{"compound": "NaAlS2", "space_group": "No. 122", "system": "wavelength: 2090", "method": "crystal optics for second-harmonic generation (r²SCAN's bands, shifted to HSE06's gap)", "birefringence at 2090 nm": 0.005}